DFT results

HSE06 predicts that SrMnB2O5 (Pbca) has a theoretical minimum direct energy gap of 5.19 eV.
r2SCAN predicts that KFeTiS3 (Cmcm) has an E_above_hull of 3 meV atom⁻¹, a cohesive energy E_c of 4.49 eV/atom and a density of 3.23 g cm⁻³.
r2SCAN predicts that MnIr2Ga4 (R-3m) has a N(E_F) with SOC of 0.26 per eV per atom.
r2SCAN+rVV10 predicts that CuInSb2Se5 (Cmc21) has an E_above_hull of 62 meV atom⁻¹, a cohesive energy E_c of 3.21 eV/atom, a density of 6.06 g cm⁻³ and a heat of formation with spin-orbit effects included of -0.333 eV/atom.
r2SCAN predicts that MgZnIn (P63/mmc) has an intensity reflection coefficient at 450 nm of 85 %, an intensity reflection coefficient at 550 nm of 83 %, an intensity reflection coefficient at 633 nm of 85 % and an intensity reflection coefficient at 650 nm of 85 %.
r2SCAN gives Ca3Al2N4 (C2/m) a formation energy from the elements of -1.3 eV/atom.
HSE06 gives (B2H4Br2)(H2) (P-1) a theoretical minimum direct energy gap of 5.20 eV and a theoretical electronic band gap E_g with SOC included of 5.13 eV.
r2SCAN+U predicts that ZnCoGeO4 (Cmcm) has a magnetization M of 0.0 Bohr magnetons per atom.
r2SCAN gives Sc3MnFe8 (R3m) a Sc 3d orbital occupancy per atom of 2.0, an occupied Sc 3d band centre relative to E_F of -1.47 eV, a Mn 3d orbital occupancy per atom of 5.6, an occupied Mn 3d band centre relative to E_F of -2.13 eV, a Fe 3d orbital occupancy per atom of 6.8 and an occupied Fe 3d band centre relative to E_F of -1.99 eV.
r2SCAN gives Ni2HfGe (Cmcm) a Fermi-level density of states of 0.58 per eV per atom.
r2SCAN+rVV10 predicts that C2H4N6O4 (P-1) has an E_above_hull of 581 meV atom⁻¹, a cohesive energy E_c of 4.18 eV/atom and a density of 1.84 g cm⁻³.
r2SCAN gives MgPdZn2 (I4/mmm) a resistivity–mean free path product along the worst axis of 17.5 ×10⁻¹⁶ Ω m².
r2SCAN predicts that Rb2SrCr2O8 (R-3m) has a m* of holes parallel to the (001) plane of 2.4 mₑ.
r2SCAN+U gives BiZnCoO5 (P21/c) an effective mass of electrons of 0.47 mₑ.
r2SCAN+U gives CoSbAsO6 (P-31c) a volume of 11 Å^3/atom.
r2SCAN+U predicts that BaYCoMnO5 (P4mm) has a magnetization M of 0.2 Bohr magnetons per atom.
r2SCAN predicts that Nb2V3Mo (R-3m) has an electric field gradient V_zz at Nb of -1.07 ×10²¹ V/m², a niobium electric field gradient (EFG) asymmetry parameter of 0.00, a Nb quadrupolar coupling constant C_Q (absolute value) of 8.26 MHz, a highest nuclear quadrupole resonance frequency of niobium of 1.38 MHz, an electric field gradient V_zz at V of 1.44 ×10²¹ V/m² and a vanadium electric field gradient (EFG) asymmetry parameter of 0.38.
r2SCAN gives Ta6V3Fe3C2 (Imm2) a closest Ta–C contact distance of 2.16 angstrom, a closest V–Fe contact distance of 2.42 angstrom and a minimum Fe–Fe interatomic distance of 2.47 angstrom.
r2SCAN gives MgAu2Al (P4/mmm) a N(E_F) with SOC of 0.24 per eV per atom.
r2SCAN predicts that Hf5ZrZn6 (Immm) has a plasma energy ħω_p of 2.47 eV, a root-mean-square Fermi velocity of 4.33 ×10⁵ m/s, a ρλ of 36.6 ×10⁻¹⁶ Ω m², a plasma frequency along the direction where it is lowest of 2.37 eV, a plasma frequency along the direction where it is highest of 2.54 eV and a resistivity × MFP along the best axis of 34.6 ×10⁻¹⁶ Ω m².
r2SCAN predicts that CaZn2Sn2 (C2/m) has a CIELAB lightness L* of 81, a CIELAB red-green coordinate a* of 3, a b* coordinate in CIELAB colour space of -3 and a chroma C* of 4.
r2SCAN+U predicts that CaCr4(PO4)4 (P1) has a VB effective density of states at 300 K of 4.1e+20 cm⁻³, a spacing between the uppermost valence band and the next one of like spin of 0.31 eV and a magnitude of the VBM offset between spin channels of 0.05 eV.
r2SCAN+U gives SrAgPuCl6 (P-31c) an Ag 4d orbital occupancy per atom of 9.9, an occupied Ag 4d band centre relative to the VBM of -1.89 eV, a Pu 6d orbital occupancy per atom of 1.8, a Pu 5f orbital occupancy per atom of 5.2, an occupied Pu 5f band centre relative to the VBM of -0.56 eV and a Cl 3p orbital occupancy per atom of 5.5.
r2SCAN predicts that Sc4Ir5In (P4/mmm) has a ⟨q_Bader⟩(Sc) of 1.64 e, a ⟨q_Bader⟩(Ir) of -1.47 e and a ⟨q_Bader⟩(In) of 0.81 e.
r2SCAN gives pyrochlore iridate Eu2Ir2O7 a N(E_F) with SOC of 1.09 per eV per atom.
r2SCAN shifted to the HSE06 gap+SOC gives Bi2SnS4 (Pnma) a refractive index along the a axis at 589 nm of 4.23, an index of refraction along b at a wavelength of 589 nm of 4.72 and an index of refraction for c-polarized light (589 nm) of 4.67.
r2SCAN predicts that WPt6Ga (P4/mmm) has a W 5d orbital occupancy per atom of 4.7, an occupied W 5d band centre relative to E_F of -4.22 eV, a Pt 5d orbital occupancy per atom of 8.9, an occupied Pt 5d band centre relative to E_F of -4.12 eV, a Ga 4s orbital occupancy per atom of 1.3 and an occupied Ga 4s band centre relative to E_F of -7.53 eV.
r2SCAN+rVV10 predicts that SrPtSb (P63/mmc) has a wavelength at the reflectance minimum of 490 nm and a reflectivity at the dip of 32 %.
r2SCAN gives MgCoSi2 (Cmcm) a Co 3d orbital occupancy per atom of 8.2, an occupied Co 3d band centre relative to E_F of -2.24 eV, a Si 3p orbital occupancy per atom of 3.1 and an occupied Si 3p band centre relative to E_F of -4.37 eV.
HSE06 gives GeB4O7 (Pmn21) a theoretical bandgap of 5.6 eV.
r2SCAN gives Li2BaZn2Si2 (R-3m) an intensity reflection coefficient at 450 nm of 39 %, an intensity reflection coefficient at 550 nm of 33 %, an intensity reflection coefficient at 633 nm of 33 % and an intensity reflection coefficient at 650 nm of 33 %.
r2SCAN+U gives BaV7O9 (P4/mmm) a ⟨q_Bader⟩(Ba) of 1.60 e, a ⟨q_Bader⟩(V) of 1.42 e and a ⟨q_Bader⟩(O) of -1.28 e.